Calculated properties

Calculations on the (100) surface of BaRuIrGe2 [I-4m2] (17.1 Å film) with HISS (remark: doubtful: it includes the strain energy of another functional's geometry) yield a surface energy γ of 1.54 J/m2.
Calculations on the (11-20) facet of BeZn2Se2Te [P3m1] (d_slab = 8.0 Å) with CHGNet 0.3.0 (machine-learned potential) yield a surface energy γ of 0.25 J/m2.
With LDA, we obtain for the (100) facet of NaAlSe2 [I4/mcm] (d_slab = 15.1 Å) (remark: doubtful: it includes the strain energy of another functional's geometry) a surface energy γ of 0.32 J/m2.
With LDA, we obtain for the (110) facet of Ti4NiZn [P4/mmm] (d_slab = 8.4 Å) (remark: doubtful: it includes the strain energy of another functional's geometry) a surface energy γ of 2.42 J/m2.
Calculations on the (110) facet of Zr3FeN [Cmcm] (d_slab = 12.5 Å) with PBEsol yield a surface energy γ of 2.12 J/m2.
Calculations on the (110) facet of MgHf2Zr [P4mm] (d_slab = 8.8 Å) with r²SCAN yield a surface energy γ of 1.65 J/m2.
With LDA, we obtain for the (110) facet of Sr2SnO4 [Cmce] (d_slab = 13.0 Å) (remark: doubtful: it includes the strain energy of another functional's geometry) a surface energy γ of 1.34 J/m2.
With PET-OMAD-S (machine-learned potential), we obtain for the (001) surface of RuRh2Pt6 [C2/m] (7.8 Å film) a surface energy γ of 2.55 J/m2.
With sX-LDA, we obtain for the (100) facet of InAl2P2Sb [I-4m2] (d_slab = 4.1 Å) (remark: doubtful: it includes the strain energy of another functional's geometry) a surface energy γ of 0.68 J/m2.
With HSE12s, we obtain for the (100) facet of LaRhSn2 [Cmcm] (d_slab = 6.8 Å) (remark: doubtful: it includes the strain energy of another functional's geometry) a surface energy γ of 1.18 J/m2.
With HSE06, we obtain for the (100) surface of Ti3MoC4 [I4/mmm] (6.4 Å film) (remark: doubtful: it includes the strain energy of another functional's geometry) a surface energy γ of 1.59 J/m2.
With HSE03, we obtain for the (11-20) facet of Ti2PtAgAl2 [P-6m2] (d_slab = 4.4 Å) (remark: doubtful: it includes the strain energy of another functional's geometry) a surface energy γ of 1.64 J/m2.